Calculated properties

Task: estimate the DFT-LDA result for monoclinic (P21/c) ZrO2 with Si on 6.25% of the cation sites, with the dopants filling adjacent cation planes in turn, normal to the polar phase's b axis (stress-free, Zr30Si2O64 cell) (remark: not checked against measurements).
Answer: mean optical permittivity 5.18